{"formula": "K3Na2AgTe3", "sg": "No. 38", "xc": "DFT-HSE06", "formation energy [eV per atom]": -0.96}
{"formula": "K3ClI2", "sg": "No. 164", "xc": "DFT-r2SCAN", "formation energy [eV per atom]": -1.94}